Computed values

At the r²SCAN+rVV10 level, the reaction pyridine → C5H4N* + H* (by C-H scission) on amorphous-like RuO$_{2}$ layer on Ru(0001) with 3.8 surface OH per nm² (modelling Ru's native oxide) (surface cell area 1.57 nm²) (remark: this method missed its lab check on barriers; one patch of a glass that a learned potential made) shows an energy of the transition state with respect to the separated reactants of -0.08 eV.

According to optB88-vdW//r²SCAN+rVV10, the reaction Ru(tmm)(CO)3 → Ru(tmm)(CO)2* + CO* (Ru(tmm)(CO)3 = tricarbonyl(trimethylenemethane)ruthenium) at a full inhibitor layer of pentanenitrile (bound by BuCN → C5H8N* + ½ H2; 2.5 per nm²), less one molecule per cell, on clean Ru(0001) surface (surface cell area 1.57 nm²) (remark: not checked against measurements; the inhibitors move aside, over an unknown barrier) has an energy of the adsorbed products relative to the separated reactants of -2.72 eV.

At the ωB97M-V//ωB97X-D3(BJ) level, the reaction MoFCl$_{3}$(g) + e⁻ → MoCl$_{3}$⁺(g) + F⁻(g) + e⁻ (remark: not checked against measurements) shows a minimum energy thermochemically required for the reaction at 0 K of 10.35 eV.

At the r²SCAN-D4//ωB97X-D3(BJ) level, the gas-phase EI fragmentation B(SiH$_{3}$)Cl$_{2}$ + e⁻ → [B(SiH$_{3}$)Cl]⁺ + Cl + 2e⁻ (remark: not checked against measurements) shows a minimum energy thermochemically required for the reaction at 0 K of 11.99 eV.

At the ωB97X-D3(BJ) level, gaseous SiH3(iPr)⁺ (doublet, cation of: isopropylsilane) shows a zero-point energy of 3.156 eV.

According to HSE06 on r²SCAN+rVV10 geometries, ilmenite LaScO$_{3}$ (SG R$\bar{3}$, σ$_{ij}$ = 0) (remark: not checked against measurements; the ilmenite-type cell's phonons weren't tested) has a theoretical bandgap energy of 5.6 eV.

According to r2SCAN, a C3≡Si• dangling bond near the SiO$_{2}$/4H-SiC(11$\bar{2}$0) interface (0.8 Å into the 4H-SiC from interface 2, Fermi level at the VBM of 4H-SiC, against H2 molecules) (remark: one site in one model; not checked against measurements) has a formation energy of the defect in charge state +1 relative to the same site passivated by hydrogen of 0.12 eV, a formation energy of the defect in charge state 0 relative to the same site passivated by hydrogen of 1.36 eV and a formation energy of the defect in charge state -1 relative to the same site passivated by hydrogen of 3.93 eV.

At the ωB97M-V//ωB97X-D3(BJ) level, the gas-phase dissociation CH3CCl3⁻ (in loosely held pieces) → CCl3CH2⁻ (as loosely held pieces) + H (parent molecule: 1,1,1-trichloroethane) (remark: not checked against measurements) shows a reaction energy for dissociation at 0 K of 1.74 eV.

At the r2SCAN level, cleavage on the (110) plane of niobium monocarbide (NbC) (space group Fm$\bar{3}$m) (cleaved with a step, in-plane cell dimensions 4.48 × 6.34 Å) (remark: not checked against measurements; may depend on the slab's thickness; r2SCAN probably overstates the clean faces' magnetism) shows a relaxed work of separation W$_{sep}$ for the lowest-energy structure found with r2SCAN (both surfaces combined) of 4.69 J/m^2.

At the HSE06 (relaxed in HSE06) level, interstitial F in amorphous In-Ga-Zn oxide (In:Ga:Zn = 5:1:6) (at a site where it rests at charge -1 as a fluoride ion, with F bonded to Ga at 1.98 Å, Zn at 2.30 Å, Fermi level at the conduction band minimum, against ½F2) (remark: a learned potential made the glass; not checked against measurements; one site in one model) shows an energy required to form the defect in charge state -1 of -3.00 eV.

According to optB88-vdW//rev-vdW-DF2, SiH$_{3}$SiHSiH$_{3}$ on Si-terminated C54 TiSi$_{2}$(111) with a preadsorbed titanium density of 17.6 × 10¹⁴ atoms/cm² (supercell area of 1.36 nm²) (remark: the same calculation in rev-vdW-DF2 missed its lab check on clean surfaces; an adsorbed state may be short-lived) has a formation energy (reference species: SiH$_{4}$(g), H$_{2}$(g)) of -2.60 eV and a change in E$_{ads}$ with respect to the pristine surface (positive = less strongly bound) of -1.90 eV.

According to LAK, AlB2-type TaB2 (space group P6/mmm) (remark: not checked against measurements) has a ballistic conductance per unit area across the (0001) plane of 1.35 ×10¹⁵ S/m², a ballistic conductance per unit area across the (10$\bar{1}$0) plane of 1.29 ×10¹⁵ S/m², a ballistic conductance per unit area across the (11$\bar{2}$0) plane of 1.31 ×10¹⁵ S/m², a ballistic conductance per unit area across the (10$\bar{1}$1) plane of 1.31 ×10¹⁵ S/m² and a ⟨G/A⟩ in the ballistic limit, averaged over all plane normals of 1.32 ×10¹⁵ S/m².

At the ωB97M-V/SMD//B3LYP-D4 level, the aqueous cleavage of the B-O bond of [B(OH)F2-OSiH3]⁻ (a cluster model of borosilicate glass) by acid hydrolysis with H3O⁺ (3 more waters included explicitly, 1 mol dm⁻³ etchant, proceeds dissociatively) (remark: this method missed its lab check) shows an electronic energy ΔE of the prereaction complex referenced to the free reactants of -66.1 kJ mol⁻¹, an electronic energy of the first transition state relative to the separated reactants (B-O breaks) of -9.4 kJ/mol, an electronic energy of the intermediate relative to the separated reactants (with the bond broken and nothing in its place) of -12.4 kJ/mol and an electronic energy of the post-reaction complex with respect to the separated reactants of -51.5 kJ mol⁻¹.

At the optB88-vdW//rev-vdW-DF2 level, the reaction CF* → C* + F* on W(110) (remark: not checked against measurements) shows a reaction energy at infinite separation of the adsorbed species of -1.34 eV.

According to harmonic transition-state theory on r²SCAN+rVV10//rev-vdW-DF2, the elementary step Ta(CH$_{3}$NCH$_{2}$)* → Ta* + CH$_{3}$NCH$_{2}$* on the Si-terminated TaSi$_{2}$(10$\bar{1}$2) slab (remark: the same calculation in rev-vdW-DF2 missed its lab check on barriers) has a base-10 logarithm of the forward reaction rate constant in s⁻¹ at 200 °C of -7.7, a base-10 logarithm of the forward reaction rate constant in s⁻¹ at 300 °C of -4.2, a base-10 logarithm of the forward reaction rate constant in s⁻¹ at 400 °C of -1.7 and a log10 of the site-normalized backward rate constant in s⁻¹ at unit coverages, 300 °C of 3.7.

According to r²SCAN-D4//PBE0-D3(BJ), the gas-phase reaction [AlMe2I]2 → 2 AlMe2I has a dissociation enthalpy at 298 K of 112.7 kJ mol⁻¹.